Calculated properties

P4mm BaTiO₃(001) slab between two SrO-terminated SrRuO₃(001) electrodes held at the same potential, 25 cation planes thick, ending in TiO2, cubic perovskite SrRuO3 strained to fit the film, abrupt single-domain model, planes counted from the interface that the polarization points away from | r2SCAN+rVV10 (remark: not checked against measurements) | mean cation Bader charge in cation plane 25 2.28 e